First-principles data

Calculations on substitutional O on the F site in perovskite potassium iron(II) fluoride (dopant: O, 8.33%) with r2SCAN yield a D(E) averaged from about 0.4 eV below to about 0.4 eV above EF of 0.365 states/eV per atom, a spin polarisation in the vicinity of the Fermi level of -99.99 %, a net magnetic moment of the simulation cell (spin only) of 17 Bohr magnetons and a largest local magnetic moment (spin contribution) of 3.768 Bohr magnetons.
With r2SCAN, we obtain for L12 TiPd3 (Pm-3m) a D(E) averaged from about 0.4 eV below to about 0.4 eV above EF of 0.792 states/eV per atom.
Calculations on Bi4Ag4PbCa3 (No. 8) with WC yield a D(E) averaged from about 0.4 eV below to about 0.4 eV above EF of 0.128 states/eV per atom.
Calculations on RhY4 (No. 122) with PBEsol yield a D(E) averaged from about 0.4 eV below to about 0.4 eV above EF of 1.198 states/eV per atom, a spin polarisation in the vicinity of the Fermi level of 0.38 % and a largest local magnetic moment (spin contribution) of 0.028 Bohr magnetons.
With PBEsol, we obtain for a neutral Rh vacancy (next to 12 Rh) in Rh7Mo (No. 225) (32-atom supercell) a D(E) averaged from about 0.4 eV below to about 0.4 eV above EF of 1.134 states/eV per atom.
With r2SCAN, we obtain for V2IrRh5 (Amm2) a D(E) averaged from about 0.4 eV below to about 0.4 eV above EF of 0.656 states/eV per atom, a VRH shear modulus G of 150.5 GPa, an E_Hill of 384.9 GPa, a Poisson's ratio (Voigt–Reuss–Hill average) of 0.279, a longitudinal sound velocity vl (polycrystalline) of 6.276 km/s and a vt (polycrystal) of 3.476 km/s.
With r2SCAN, we obtain for In5Sn3 (P4/mmm) a D(E) averaged from about 0.4 eV below to about 0.4 eV above EF of 0.446 states/eV per atom.
Calculations on Ni2PtIrZr4Ge8 (No. 8) with PBEsol yield a D(E) averaged from about 0.4 eV below to about 0.4 eV above EF of 0.411 states/eV per atom and an E_mix (ref. Zr2PtNiGe4 and Zr2IrNiGe4, both Pm) of -2.994 meV atom⁻¹.
With r²SCAN-L, we obtain for substitutional Li on the Pd site (14-fold site) in Pd5Mg2P2 (No. 123) (1 out of 20) a D(E) averaged from about 0.4 eV below to about 0.4 eV above EF of 0.248 states/eV per atom.
Calculations on substitutional Ga on the W site in Rh3W (No. 194) (dopant: Ga, 16.7%) with PBEsol yield a D(E) averaged from about 0.4 eV below to about 0.4 eV above EF of 0.692 states/eV per atom.
With MS-B86bl, we obtain for neutral antisite Ta on the Zr sublattice (site 1 of 2) in a sheet of SnTaZr2Se8 (36-atom supercell) a D(E) averaged from about 0.4 eV below to about 0.4 eV above EF of 0.221 states/eV per atom.
Calculations on Hf substituting for Al in Pt3Al (P4/mbm) (1 in 8) with OFR2 yield a D(E) averaged from about 0.4 eV below to about 0.4 eV above EF of 0.564 states/eV per atom.
Calculations on Al4NiPtRu2 (No. 166) with r2SCAN yield a D(E) averaged from about 0.4 eV below to about 0.4 eV above EF of 0.354 states/eV per atom.
Calculations on substitutional Pb on the Mg site in antiperovskite Co3MgC (No. 221) (1 out of 8) with rev-vdW-DF2 (remark: doubtful) yield a D(E) averaged from about 0.4 eV below to about 0.4 eV above EF of 0.911 states/eV per atom and a net magnetic moment of the simulation cell (spin only) of 6.546 Bohr magnetons.
Calculations on substitutional Y on the La site in Ni3RuLa2 (No. 166) (1 out of 8) with r²SCAN-L yield a D(E) averaged from about 0.4 eV below to about 0.4 eV above EF of 0.819 states/eV per atom.
With PBEsol, we obtain for a neutral Ge interstitial in Y2Ni4SnGe3 (P-4m2) (30-atom cell) a D(E) averaged from about 0.4 eV below to about 0.4 eV above EF of 0.533 states/eV per atom.
Calculations on substitutional Se on the As site in ordered LaAs0.5Sb0.5 (No. 166) (1 out of 7) with HSE06 (remark: doubtful: the average over energy may be far from the value at the Fermi level itself, and can even change the other way) yield a D(E) averaged from about 0.4 eV below to about 0.4 eV above EF of 0.127 states/eV per atom.
Calculations on Y6As3TeS2 (No. 12) with PBEsol (remark: doubtful: it relaxed to a cell whose proportions differ from the given one's by over 8%) yield a D(E) averaged from about 0.4 eV below to about 0.4 eV above EF of 0.327 states/eV per atom.
With rVV10, we obtain for a neutral Sn vacancy in Sn2ZrHf2Se10 (No. 2) (30-atom supercell) a D(E) averaged from about 0.4 eV below to about 0.4 eV above EF of 0.442 states/eV per atom.
With optB88-vdW, we obtain for Fe substituting for Mn in MgMnRh2 (P4/mmm) (1 in 8) a D(E) averaged from about 0.4 eV below to about 0.4 eV above EF of 0.690 states/eV per atom, a spin polarisation in the vicinity of the Fermi level of -5.90 %, a net magnetic moment of the simulation cell (spin only) of 0.205 Bohr magnetons and a largest local magnetic moment (spin contribution) of 3.289 Bohr magnetons.
With r2SCAN, we obtain for Ni3RuSi8 (No. 69) a D(E) averaged from about 0.4 eV below to about 0.4 eV above EF of 0.204 states/eV per atom.
With r2SCAN, we obtain for substitutional As on the Co site in Co3V (No. 221) (1 out of 24) a D(E) averaged from about 0.4 eV below to about 0.4 eV above EF of 0.766 states/eV per atom.
Calculations on PtRh6Mn (No. 47) with PBEsol yield a D(E) averaged from about 0.4 eV below to about 0.4 eV above EF of 1.317 states/eV per atom and a largest local magnetic moment (spin contribution) of 2.722 Bohr magnetons.
With PBEsol, we obtain for AuCo4Nb (No. 216) a D(E) averaged from about 0.4 eV below to about 0.4 eV above EF of 1.334 states/eV per atom, a spin polarisation in the vicinity of the Fermi level of -52.47 % and a largest local magnetic moment (spin contribution) of 0.925 Bohr magnetons.